Calculated properties

At the PET-OMat-S+D3(BJ) (machine-learned potential) level, Mg3ZnSi4N8 in C2 shows a ΔH_f of -1.24 eV/atom.
According to N12-SX, a (001) thin film of In2HfO5 (about 11 Å thick (on the ordered crystal's own axes)) has a conduction band minimum below the vacuum level of 3.32 eV.
According to MS-PBEl, CaPdGa2Si in C2, monoclinic has a mean atomic volume of 18.4 A^3/atom.
At the HSE06 level, a neutral V-on-In antisite in Mg2InVO6 in R3 (40-atom cell, from the pure elements) (remark: doubtful: it includes the strain energy of another functional's geometry) shows a formation energy E_f of -2.83 eV.